DFT results

hexagonal TiAs2 [P6422, no. 181] by HSE06 => wavenumber of the lowest-lying optical phonon at the Brillouin zone centre (negative if imaginary) -25.97 cm^-1
hexagonal Sn2Al3RuSc3 [P-62m, no. 189] by PBEsol => wavenumber of the lowest-lying optical phonon at the Brillouin zone centre (negative if imaginary) 115.5 cm^-1
tetragonal ZnLiBa4 [P4/mmm, no. 123] by HSE06 => wavenumber of the lowest-lying optical phonon at the Brillouin zone centre (negative if imaginary) 26.33 cm^-1
trigonal Y3As2Bi [P-3m1, no. 164], +0.8% biaxial strain in the (0001) plane by HSE06 => wavenumber of the lowest-lying optical phonon at the Brillouin zone centre (negative if imaginary) 82.56 cm^-1
orthorhombic Cu4CdSrO6 [Pmm2, no. 25], +1.2% biaxial strain in the (001) plane by PBEsol => wavenumber of the lowest-lying optical phonon at the Brillouin zone centre (negative if imaginary) 53.78 cm^-1
orthorhombic HfTe [Pnma, no. 62] by PBEsol => wavenumber of the lowest-lying optical phonon at the Brillouin zone centre (negative if imaginary) 72.83 cm^-1
hexagonal Al3CoSc3Ge2 [P-62m, no. 189], +0.5% biaxial strain in the (10-10) plane by SevenNet-l3i5 (machine-learned potential) => wavenumber of the lowest-lying optical phonon at the Brillouin zone centre (negative if imaginary) 119.7 cm^-1
trigonal Hg2ZnSeTe2 [P3m1, no. 156] by PBEsol => wavenumber of the lowest-lying optical phonon at the Brillouin zone centre (negative if imaginary) 21.35 cm^-1, Tr(κL)/3 at 300 K 1.458 W/mK, c-axis lattice thermal conductivity at 300 K 1.266 W/mK, isotopically pure lattice thermal conductivity κ_pure at 300 K, averaged over x, y and z 1.466 W/mK